{"compound": "Fe₂NbV₃", "space_group": "P4/mmm, #123", "method": "r2SCAN meta-GGA", "remark": "doubtful", "transverse speed of sound in a polycrystal [km/s]": 3.074, "elastic Debye temperature [K]": 424.2}
{"compound": "gold", "space_group": "Cmcm, #63", "lab value": "Au (phase not stated): transverse speed of sound 1200 m/s (from measured elastic properties), Debye temperature 165 K (limit as T approaches 0 K)", "method": "PBEsol+SOC", "transverse speed of sound in a polycrystal [km/s]": 1.250, "elastic Debye temperature [K]": 164.6}
{"compound": "InAu₂Gd₂", "space_group": "P4/mbm, #127", "method": "DFT (PBEsol)", "transverse speed of sound in a polycrystal [km/s]": 1.720, "elastic Debye temperature [K]": 201.0}
{"compound": "Hf₆C₂B", "space_group": "P3̄1c, #163", "method": "SevenNet-0 (machine-learned potential)", "transverse speed of sound in a polycrystal [km/s]": 1.969, "elastic Debye temperature [K]": 256.0}
{"compound": "Ni₅Ag₂", "space_group": "I4/mmm, #139", "method": "DFT (PBEsol)", "transverse speed of sound in a polycrystal [km/s]": 2.504, "elastic Debye temperature [K]": 364.1}
{"compound": "Mo₃NbTa₂", "space_group": "I4/mmm, #139", "system": "I4/mmm order with 67% unlike pairs", "method": "PET-OMat-S (machine-learned potential)", "transverse speed of sound in a polycrystal [km/s]": 2.179, "elastic Debye temperature [K]": 285.4}
{"compound": "Be₂Cd₃Te₅", "space_group": "Imm2, #44", "method": "r2SCAN meta-GGA", "transverse speed of sound in a polycrystal [km/s]": 1.947, "elastic Debye temperature [K]": 209.3}
{"compound": "barium platinate", "space_group": "Cmcm, #63", "method": "DFT (PBEsol)", "transverse speed of sound in a polycrystal [km/s]": 2.595, "elastic Debye temperature [K]": 363.8}